α-SrSiO3 (space group C2/c), electrons by r2SCAN + spin-orbit coupling → Seebeck coefficient at 900 K and a carrier concentration of 1e+18 cm⁻³ -541 uV/K, Seebeck coefficient at 900 K and a carrier concentration of 1e+19 cm⁻³ -344 uV/K, Seebeck coefficient at 900 K and a carrier concentration of 1e+20 cm⁻³ -161 uV/K
K2ZnH4 (potassium tetrahydridozincate) (space group Pnma), holes in the valence band by r2SCAN + spin-orbit coupling → Seebeck coefficient at 900 K and a carrier concentration of 1e+18 cm⁻³ 770 uV/K, Seebeck coefficient at 900 K and a carrier concentration of 1e+19 cm⁻³ 572 uV/K, Seebeck coefficient at 900 K and a carrier concentration of 1e+20 cm⁻³ 374 uV/K, Seebeck coefficient at 900 K and a carrier concentration of 1e+21 cm⁻³ 181 uV/K
O6PbTi2 (space group C2/m), holes in the valence band by r2SCAN + spin-orbit coupling (remark: The undoped crystal's own electrons and holes change the coefficient by 10 μV/K or more up to 10¹⁸ per cm³ at 900 K, and the second set's often at heavier doping and lower temperature too. Those values hang on the gap, and on giving electrons and holes the same relaxation time. r2SCAN usually makes a gap too narrow. HSE06 gives these bands a gap of 2.24 eV) → Seebeck coefficient at 900 K and a carrier concentration of 1e+18 cm⁻³ 828 uV/K, Seebeck coefficient at 900 K and a carrier concentration of 1e+19 cm⁻³ 647 uV/K, Seebeck coefficient at 900 K and a carrier concentration of 1e+20 cm⁻³ 449 uV/K, Seebeck coefficient at 900 K and a carrier concentration of 1e+21 cm⁻³ 254 uV/K
Ca11Al14O32 (space group C2), holes by r2SCAN + spin-orbit coupling (remark: The holes are so heavy that they may hop rather than move in bands, which the calculation assumes) → Seebeck coefficient at 900 K and a carrier concentration of 1e+18 cm⁻³ 800 uV/K, Seebeck coefficient at 900 K and a carrier concentration of 1e+19 cm⁻³ 602 uV/K, Seebeck coefficient at 900 K and a carrier concentration of 1e+20 cm⁻³ 404 uV/K, Seebeck coefficient at 900 K and a carrier concentration of 1e+21 cm⁻³ 215 uV/K
Bi3S3Se (space group P21/m), n-type carriers by r2SCAN + spin-orbit coupling (remark: The undoped crystal's own electrons and holes change the coefficient by 10 μV/K or more up to 10²¹ per cm³ at 300 K, up to 10²¹ at 600 K and up to 10²¹ at 900 K, and the second set's often at heavier doping and lower temperature too. Those values, of which some even have their sign reversed, hang on the overlap, and on giving electrons and holes the same relaxation time. r2SCAN can close a real gap. HSE06 gives these bands no gap) → Seebeck coefficient at 900 K and a carrier concentration of 1e+18 cm⁻³ -12 uV/K, Seebeck coefficient at 900 K and a carrier concentration of 1e+19 cm⁻³ -12 uV/K, Seebeck coefficient at 900 K and a carrier concentration of 1e+20 cm⁻³ -11 uV/K, Seebeck coefficient at 900 K and a carrier concentration of 1e+21 cm⁻³ -6 uV/K
ClH3Li4O3 (space group P21/m), holes in the valence band by HSE06 + spin-orbit coupling (remark: The holes are so heavy that they may hop rather than move in bands, which the calculation assumes) → Seebeck coefficient at 900 K and a carrier concentration of 1e+18 cm⁻³ 884 uV/K, Seebeck coefficient at 900 K and a carrier concentration of 1e+19 cm⁻³ 686 uV/K, Seebeck coefficient at 900 K and a carrier concentration of 1e+20 cm⁻³ 488 uV/K, Seebeck coefficient at 900 K and a carrier concentration of 1e+21 cm⁻³ 290 uV/K
Ag2SiTe3 (space group Cmc21), holes in the valence band by r2SCAN + spin-orbit coupling (remark: The undoped crystal's own electrons and holes change the coefficient by 10 μV/K or more up to 10¹⁹ per cm³ at 900 K, and the second set's often at heavier doping and lower temperature too. Those values hang on the gap, and on giving electrons and holes the same relaxation time. r2SCAN usually makes a gap too narrow. HSE06 gives these bands a gap of 1.12 eV) → Seebeck coefficient at 900 K and a carrier concentration of 1e+18 cm⁻³ 243 uV/K, Seebeck coefficient at 900 K and a carrier concentration of 1e+19 cm⁻³ 448 uV/K, Seebeck coefficient at 900 K and a carrier concentration of 1e+20 cm⁻³ 273 uV/K, Seebeck coefficient at 900 K and a carrier concentration of 1e+21 cm⁻³ 105 uV/K
alpha-PbO2-type magnesium fluoride, n-type carriers by r2SCAN + spin-orbit coupling → Seebeck coefficient at 900 K and a carrier concentration of 1e+18 cm⁻³ -555 uV/K, Seebeck coefficient at 900 K and a carrier concentration of 1e+19 cm⁻³ -358 uV/K, Seebeck coefficient at 900 K and a carrier concentration of 1e+20 cm⁻³ -173 uV/K